{"formula": "Ga₄Al₃P₃Sb₄", "sg": "R3m", "case": "+6.75% shear strain between [0001] and [1-100]", "xc": "DFT-HSE06", "calculated direct band gap [eV]": 0.184, "E(ε) − E(0) [meV per atom]": 13.48, "shear stress [GPa]": 2.563}
{"formula": "RaSnF6", "sg": "R-3", "case": "at 3 GPa", "xc": "DFT-r2SCAN", "a [Å]": 7.376, "unit-cell parameter c [Å]": 7.396, "density [g/cm3]": 6.557, "average nearest-neighbour interatomic distance [Å]": 2.075, "shortest center-to-vertex distance in the Ra coordination polyhedron [Å]": 2.810, "maximum distance from Ra to its first-shell neighbors [Å]": 2.931}